compound, symmetry, system, functional, remark, result
AlB2-type TiB2, P6/mmm, "Pb substituting for Ti, 1 in 8", DFT-HSE06, -, substitution energy E_sub 10.51 eV
ZrTi2Nb6, C2/m, "(010) surface, 4.6 Å film", DFT-HSE06, doubtful, DOS within ~0.2 eV of EF 0.948 states/eV per atom
FePt3Ni4(010) slab, Immm, slab thickness = 3.7 Å, PBEsol+SOC, -, DOS within ~0.2 eV of EF 1.614 states/eV per atom; maximum atom-resolved spin moment 3.145 μB; maximum absolute m_orb over all atomic sites 0.094 μB
HfCoP, Pnma, "Hf_{Co}^{0}, supercell of 24 atoms", DFT-r2SCAN, "doubtful: the moment doesn't fit the electron count, so bands are partly filled on this k-mesh", net spin magnetic moment per cell 1.425 μB; maximum atom-resolved spin moment 0.718 μB
SrFeO2Cl(110) slab, C2/m, slab thickness = 10.8 Å, DFT (LDA), not the ground state, vacuum work function 4.04 eV
ZrAuCu3Ni, R3m, -, EAM (force field), -, S-wave velocity of the polycrystalline material 2.184 km s⁻¹; ΘD (elastic) 305.3 K
YCo2Ga2(100) slab, I4/mmm, slab thickness = 4.0 Å, MACE-MPA-0 (machine-learned potential), -, E_surf 1.32 J/m²
Y2Ir3Ga, P63/mmc, "Si substituting for Ga, 1 in 6", HISS, -, DOS within ~0.4 eV of EF 0.372 states/eV per atom
L12 CoPt3, -, "Ti_{Co}, dopant: Ti, 11.1%", HISS, -, DOS within ~0.4 eV of EF 0.446 states/eV per atom; spin polarization around the Fermi energy -2.50 %; net spin magnetic moment per cell 30.17 μB; maximum atom-resolved spin moment 2.571 μB
In3Se4, R-3m, "Al_{In} (3-fold site), on 1 of 12 sublattice sites", r²SCAN+D3(BJ), -, substitution energy E_sub -0.33 eV
Sc2CrF8, C2/m, -, DFT-r2SCAN, -, ΔEf -3.81 eV atom⁻¹
Sc4HfCu5, P4/mmm, -, DFT-PBEsol, -, ΔEf -0.23 eV atom⁻¹